Calculated properties

Sr2Ir2Zn (Immm, orthorhombic) by r²SCAN -> fractional change in magnetic moment per fractional change in volume 2.86, bulk modulus of elasticity 76.1 GPa
Y8Sn5P (I-4, tetragonal) by r²SCAN -> fractional change in magnetic moment per fractional change in volume 2.15, bulk modulus of elasticity 64.3 GPa
Nb6FeAl (Pm-3, cubic) by r²SCAN -> fractional change in magnetic moment per fractional change in volume 1.87, bulk modulus of elasticity 169 GPa
Sr3SnRuO7 (I4mm, tetragonal) by r²SCAN -> fractional change in magnetic moment per fractional change in volume 0.44, bulk modulus of elasticity 147 GPa
Tb2Mg (I4/mmm, tetragonal) by r²SCAN (remark: 4f moments left out) -> fractional change in magnetic moment per fractional change in volume 1.98, bulk modulus of elasticity 36.2 GPa
BaLa2FeN4 (Cmcm) by r²SCAN -> fractional change in magnetic moment per fractional change in volume 0.52, bulk modulus of elasticity 98.3 GPa
Mn2Pd9Sn (P4/mmm, tetragonal) by r²SCAN -> fractional change in magnetic moment per fractional change in volume 0.22, bulk modulus of elasticity 163 GPa
La4PN2 (Cmcm, orthorhombic) by r²SCAN -> fractional change in magnetic moment per fractional change in volume 7.77, bulk modulus of elasticity 78.7 GPa